Simulation summary

Mg2Ir3Ge5 in I-43m, #217 was studied in DFT (r2SCAN), where its volume equals 17 Å³/atom.

Within DFT (r2SCAN), Na3Li3As2 in P2_1/m, #11 is found to have a volume of 20 Å³/atom.

orthorhombic TlF in Pbcm, #57 was studied in HSE06 with spin-orbit coupling where it matters, at 300 K, where its density-of-states mass of the holes in HSE06 equals 11.77 mₑ.

Within DFT (r2SCAN), Sc3HfN4 in Cmmm is found to have a density of 6.71 g/cm³, an energy above competing phases of -4 meV/atom and a states at Fermi level of 0.15 per eV per atom.